Calculated properties

[DD-PBE0 on HSE06 geometries] α-Al2O3 (R-3c), Zn_{Al} center, charge 0, spin 1/2, about C1 symmetry, nucleus: Al with 6 O at 1.85 to 1.96 Å, 1.89 Å from the atom with the most spin (remark: the sign means little, as η is near 1): ²⁷Al CQ = -2.28 MHz